a-InGaZnO4 cooled at a rate of 3 × 10¹² K/s, O atom (bonded to 1 In, 1 Ga and 2 Zn; to 1 Ga and 2 Zn without the defect; 3.91 Å from the defect) at interstitial H (charge -1; as H on metal; nearest metals Zn at 1.7 Å, Ga at 1.8 Å, Ga at 3.0 Å, Zn at 3.3 Å and Ga at 3.3 Å) | r²SCAN (remark: such values missed their lab check; a learned potential made the glass; usually not the lowest form at this charge; includes a lasting rearrangement of the glass) | NQCC C_Q for ¹⁷O: 2.93 MHz | η (EFG): 0.12